Computed values

EuPt4In in F-43m, (100) surface, ending in 2 Pt over In
functional: r2SCAN
workfunction: 4.76 eV

Cu₂UO₂(PO₄)₂(001) slab in C2/m, half a layer of Cu termination above O, from the bulk band edges
functional: HSE06
electron affinity: 4.25 eV

m-ZrO₂, zirconium–oxygen divacancy (V_Zr–V_O)
functional: r2SCAN
metastable (-/2-) double acceptor level above the valence band: 0.65 eV

wurtz-stannite Ag₂CdSiS₄, missing Ag atom (V_Ag)
functional: DD-RSH-CAM
(+/-) transition level above the valence band: 0.44 eV
(+/-) transition level below the conduction band: 2.30 eV